Computed values

Within WC, CaYC4 [Cmmm] is found to have an average volume per atom of 14.1 A^3/atom.